Simulation summary

crystal, space group, case, theory, remark, result
α-quartz SiO2, P3221, "C on O's site next to interstitial Cu, charge +2, spin 1/2, about C1 symmetry, nucleus: Si with 3 O at 1.59 to 1.60 Å and 1 C at 1.85 Å, 1.85 Å from the atom with the most spin", DD-PBE0 on HSE06 geometries, may be spin-contaminated, spin density integrated over the atom's Voronoi cell 0.016 electrons
non-crystalline Ga-Zn oxide of metal composition Ga:Zn = 1:2, -, "O atom (bonded to 2 Ga and 1 Zn; 3.08 Å from the defect) at an O vacancy (charge 0; the missing O was bonded to 1 Ga and 2 Zn; nearest metals Ga at 1.5 Å, Zn at 1.5 Å, Zn at 2.1 Å, Ga at 3.2 Å and Zn at 3.4 Å)", LAK on r²SCAN geometries, such values missed their lab check; a learned potential made the glass, C_Q (e²qQ/h) of ¹⁷O 5.13 MHz